Ta2Ru6B [Fm-3m] by r2SCAN -> absorption cross section per unit volume of a small sphere in water from 400 to 700 nm 6.0 μm²/μm³, absorption cross section per unit volume of a small sphere in water from 700 to 1350 nm 4.7 μm²/μm³